compound  symmetry  case  experimental value  functional  remark  result
silver gallium iodide AgGaI$_4$  I$\bar{4}$, #82  gap: HSE06, wavelength: 193, period: 100, width: 30, height: 150  -  Meep, on r2SCAN with the gap of HSE06  -  wire grid's extinction ratio at 193 nm 36.5 dB; wire grid's transmittance at 193 nm 28 %
Ni2Nb3SbO12  Cmm2  -  -  r2SCAN+U  -  volume 11.3 Å³ per atom
hafnium iron osmium oxide Hf$_5$FeOs$_2$O  P4/mmm, #123  -  -  r²SCAN  -  density 15.48 g/cm³; energy above competing phases 95 meV/atom; cohesive energy 7.15 eV/atom; states at Fermi level 0.32 per eV per atom
Mg-Zn-In compound MgZnIn$_2$  P4/mmm, #123  -  -  r2SCAN+rVV10  -  bulk modulus 54 GPa
Nb-Au compound NbAu$_4$  I4/m, #87  -  -  r²SCAN  -  density 16.74 g/cm³; energy above competing phases 61 meV/atom; cohesive energy 4.06 eV/atom; states at Fermi level 0.44 per eV per atom
indium tantalum sulfide InTa$_6$S$_8$  P$\bar{3}$, #147  -  -  r²SCAN  -  volume 18.0 Å³ per atom
NdAsSe  Pnma, #62  -  -  r2SCAN+rVV10  -  formation energy -1.70 eV per atom
CdAu$_2$SiS$_4$  P$\bar{4}$, #81  -  -  r²SCAN  -  formation energy -0.45 eV per atom
strontium bismuth oxide Sr$_3$Bi$_2$O  Pbam, #55  (010) surface plane  -  r2SCAN+rVV10  -  surface energy 0.61 J/m²
LiBa2Zr(PO4)3  P63  -  -  r²SCAN  -  density 3.99 g/cm³; energy above competing phases 15 meV/atom; cohesive energy 5.94 eV/atom
zircon-type ZrSiO$_4$  -  temperature: 300  thermal conductivity 5.02 W/(m K) (zircon, ceramic, 298 K)  Boltzmann equation in r2SCAN  -  mean lattice thermal conductivity at 300 K by the Boltzmann equation in r2SCAN 21.07 W/(m K); lattice thermal conductivity in its worst direction at 300 K by the Boltzmann equation in r2SCAN 19.75 W/(m K); ratio of the best direction's lattice thermal conductivity to the worst's at 300 K by the Boltzmann equation in r2SCAN 1.20; mean width of the phonons, as a share of their frequency, at 300 K by the Boltzmann equation in r2SCAN 0.90 %; share of the lattice thermal conductivity that is tunnelling between modes at 300 K by the Boltzmann equation in r2SCAN 2.00 %
sodium silver aluminum fluoride Na$_{11}$AgAl$_4$F$_{24}$  R3, #146  (11$\bar{2}$0) surface plane  -  r²SCAN  -  surface energy 0.59 J/m²
Ba$_2$GaPSe$_2$  Pnma, #62  -  -  Meep, on r2SCAN with the gap of HSE06  -  wire-grid extinction ratio at 248 nm 36.5 dB; wire-grid transmittance at 248 nm 43 %
Mg-Au-Ga compound MgAuGa  Pnma, #62  (210) surface plane  -  r²SCAN  -  surface energy 0.74 J/m²
ZnSiAs2  P-42c  start: r²SCAN, carriers: holes  -  G0W0 from r2SCAN  -  hole mass by G0W0, in the lightest direction 0.28 mₑ; hole mass by G0W0, in the heaviest direction 0.41 mₑ; assured density-of-states mass of the holes by G0W0 0.33 mₑ; complexity factor of the holes by G0W0 0.9; assured complexity factor of the holes by G0W0 0.9
Sr2Ag4Nb3O10  P-42m  -  -  r2SCAN+rVV10  -  net magnetic moment 0.00 μB per atom
yttrium copper magnesium oxide Y$_8$Cu$_7$MgO$_{20}$  P1, #1  -  -  r2SCAN+U  -  bulk modulus 130 GPa
lanthanum bismuth oxide La$_4$Bi$_2$O$_3$  P4$_2$/nnm, #134  -  -  r2SCAN+rVV10  the magnetic order is undecided  net magnetic moment 0.08 μB per atom
Si2Te3  C2/m  temperature: 300  -  Boltzmann equation in r2SCAN+rVV10  relaxed again to a c axis 8% shorter than its try's  mean lattice thermal conductivity at 300 K by the Boltzmann equation in r2SCAN 1.02 W/(m K); lattice thermal conductivity in its worst direction at 300 K by the Boltzmann equation in r2SCAN 0.45 W/(m K); ratio of the best direction's lattice thermal conductivity to the worst's at 300 K by the Boltzmann equation in r2SCAN 3.02; mean width of the phonons, as a share of their frequency, at 300 K by the Boltzmann equation in r2SCAN 1.46 %; share of the lattice thermal conductivity that is tunnelling between modes at 300 K by the Boltzmann equation in r2SCAN 5.97 %
B1 CdO  -  -  -  r²SCAN  -  free path beyond which half of the heat is carried at 300 K by the Boltzmann equation in r2SCAN 60.2 nm; share of the heat-carrying phonons' scattering that is by four-phonon collisions at 300 K by the Boltzmann equation in r2SCAN 22.1 %
LiHoMgWN$_4$  Pna2$_1$, #33  -  -  r²SCAN  -  volume 13.6 Å³ per atom
Ge$_2$Si$_3$As  R$\bar{3}$m, #166  temperature: 300  -  Boltzmann equation in r2SCAN+D4  -  mean lattice thermal conductivity at 300 K by the Boltzmann equation in r2SCAN 29.82 W/(m K); mean width of the phonons, as a share of their frequency, in r2SCAN with dispersion forces at 300 K 0.3 %; share of the lattice thermal conductivity that is tunnelling between modes at 300 K by the Boltzmann equation in r2SCAN 0.00 %
ZnGa$_4$As$_4$S  R3m, #160  -  -  Boltzmann equation in the hybrid HSE06  -  share of the lattice thermal conductivity that is tunnelling between modes at 300 K by the Boltzmann equation in HSE06 0.90 %; ratio of the best direction's lattice thermal conductivity to the worst's at 300 K by the Boltzmann equation in HSE06 1.31; lattice thermal conductivity in its worst direction at 300 K by the Boltzmann equation in HSE06 16.83 W/(m K); mean width of the phonons, as a share of their frequency, at 300 K by the Boltzmann equation in HSE06 1.02 %; mean lattice thermal conductivity in HSE06 at 300 K 20.3 W/(m K)
scandium copper silicide Sc$_2$Cu$_2$Si$_3$  Cmcm, #63  -  -  r²SCAN  -  bulk modulus 125 GPa
AlSiCN  Pmn2$_1$, #31  -  -  r²SCAN  -  electronic permittivity by r2SCAN 5.37
bismuth indium sulfide BiInS$_2$  P6$_3$/mmc, #194  -  -  optB86b-vdW  -  density 6.18 g/cm³; energy above competing phases 64 meV/atom; states at Fermi level 0.01 per eV per atom
lithium manganese boride LiMn$_2$B$_7$  Pm, #6  -  -  r²SCAN  -  density 4.23 g/cm³; energy above competing phases 304 meV/atom; cohesive energy 5.15 eV/atom; states at Fermi level 0.12 per eV per atom
Sc2TaB6  P6/mmm  -  -  r²SCAN  -  density 6.44 g/cm³; energy above competing phases 30 meV/atom; cohesive energy 6.83 eV/atom; states at Fermi level 0.17 per eV per atom
Sc6Sb2SeBr6  P-31m  -  -  r²SCAN  -  shear modulus 12 GPa; Young's modulus 31 GPa
ScSbS$_3$  Pnma, #62  -  -  r2SCAN+rVV10  -  shear modulus 18 GPa; Young's modulus 36 GPa
CsCaWReO$_8$  P3m1, #156  -  -  r²SCAN  -  net magnetic moment 0.00 μB per atom
LiMgCr(PO$_4$)$_2$  Cm, #8  temperature: 300  -  Boltzmann equation in r2SCAN+U  -  mean width of the phonons, as a share of their frequency, at 300 K by the Boltzmann equation in r2SCAN+U 1.93 %; share of the lattice thermal conductivity that is tunnelling between modes at 300 K by the Boltzmann equation in r2SCAN+U 4.35 %